crystal	system	theory	remark	result
La2Si2O7 (amorphous)	reaction Si-O + H2O → Si-OH + H-O of one molecule with one Si-O bond, one representative site: d(Si–O) = 1.59 Å, attacked Si neighbors 4 O, leaving O neighbors 1 Si + 2 La, ∠Si–O–X = 95°, 119° from this bond	r²SCAN on r²SCAN+rVV10 geometries	barely checked against measurements; a learned potential made the glass; other bonds change too; probably about 0.2 eV too low, to judge by coupled cluster on molecules; the search is unsure in glasses with a metal; the attacked bond doesn't fully break	transition-state energy (relative to the free gas and the empty glass) 1.31 eV; activation barrier (from the molecule's lowest state beside the bond) 0.93 eV
amorphous InGaZnO4 with 6.9×10¹⁴ OH/cm²	reaction O-H* + HfCl4 → O-HfCl3* + HCl at a full inhibitor layer of butanethiol (bound by BuSH + OH* → C4H9S* + H2O; 5.2 per nm²), 1.16 nm² of surface per supercell	r²SCAN+rVV10	not checked against measurements; a higher saddle may lie on the way; from a constrained structure, not a true saddle; one patch of a glass that a learned potential made; the slab has a lower form; the true top may be higher	transition-state energy (relative to the separated reactants) 0.62 eV; activation barrier (from the adsorbed state) 1.14 eV; shift of the transition-state energy by the inhibitor (inhibited less uninhibited surface, each at its best site) 2.45 eV
Si2N2O (amorphous)	reaction Si-O + H2 → Si-H + H-O of one molecule with one Si-O bond, for one 1.63 Å Si–O bond selected for low transition-state energy, attacked Si coordinated by 3 O and 1 N, leaving O by 2 Si, Si–O–Si angle 120°	r²SCAN+rVV10	barely checked against measurements; a learned potential made the glass; probably about 0.2 eV too low, to judge by coupled cluster on molecules; the attacked bond doesn't fully break	transition-state energy (relative to the free gas and the empty glass) 1.57 eV; activation barrier (from the molecule's lowest state beside the bond) 1.69 eV
amorphous Si40C44H60 (SiC:H, [H] = 42 at.%)	reaction Si-Si + H2 → Si-H + H-Si of one molecule with one Si-Si bond, at one representative 2.28 Å bond, attacked Si coordinated to 2 C and 2 Si, leaving Si coordinated to 3 C and 1 Si at 103°, 112° and 117° to that bond	r²SCAN+rVV10	barely checked against measurements; the glass is a bond-switching model; other bonds change too; probably about 0.2 eV too low, to judge by coupled cluster on molecules; leaves out any barrier to the bond's final parting	transition-state energy (relative to the free gas and the empty glass) 2.57 eV; activation barrier (from the molecule's lowest state beside the bond) 2.46 eV
organosilicate glass (SiCOH) with one methyl group to three Si (modelled as Si30C10O55H30)	reaction Si-O + H2O → Si-OH + H-O of one molecule with one Si-O bond, at one 1.6 Å bond picked as typical, with the attacked Si bonded to 4 O, and the leaving O to 2 Si at an angle of 145° to the bond	PBE0-D3(BJ) on r²SCAN+rVV10 geometries	barely checked against measurements; the glass is a bond-switching model; probably about 0.2 eV too low, to judge by coupled cluster on molecules	transition-state energy (relative to the free gas and the empty glass) 1.32 eV; activation barrier (from the molecule's lowest state beside the bond) 1.60 eV
amorphous SiO2 with 4.1×10¹⁴ OH/cm²	reaction O-[C3H9Si]* + ZnEt2 → O-ZnEt* + [C3H9Si]Et (ZnEt2 = diethylzinc) at a full inhibitor layer of (dimethylamino)trimethylsilane (bound by SiMe3(NMe2) + H* → SiC3H9* + C2H7N; 2.8 per nm²), 1.45 nm² of surface per supercell	HSE06-D3(BJ)//r²SCAN+rVV10	not checked against measurements; one patch of a glass that a learned potential made; the slab has a lower form	transition-state energy (relative to the separated reactants) 1.53 eV; activation barrier (from the adsorbed state) 2.11 eV; reaction energy (from the separated reactants to the adsorbed products) -0.46 eV; reaction energy (from the separated reactants to the separated products) 0.15 eV
2×1-reconstructed Si(100) with both atoms of each dimer terminated by one H apiece	reaction MoOF4 → MoOF3* + F* (opening one of the surface's Si-Si bonds), 1.18 nm² of surface per supercell	rev-vdW-DF2//r²SCAN+rVV10	r2SCAN+rVV10 missed its lab check on barriers; a lower path may exist; a spin crossing wasn't calculated; a structure isn't fully relaxed	transition-state energy (relative to the separated reactants) 0.83 eV
bare Cu(111) surface	reaction RuCp2 → C10H9Ru* + H* (by C-H scission; RuCp2 = bis(cyclopentadienyl)ruthenium) at a full inhibitor layer of butanethiol (bound by BuSH → C4H9S* + ½ H2; 6.1 per nm²), less one molecule per cell,, 1.48 nm² of surface per supercell	r²SCAN+rVV10	not checked against measurements	transition-state energy (relative to the separated reactants) 1.76 eV; activation barrier (from the adsorbed state) 2.26 eV; shift of the transition-state energy by the inhibitor (inhibited less uninhibited surface, each at its best site) 1.53 eV; reaction energy (from the separated reactants to the adsorbed products) 1.19 eV